At the r²SCAN level, Zr3Ni2Si3 (P-62m) shows a calculated band gap of 0.00 eV.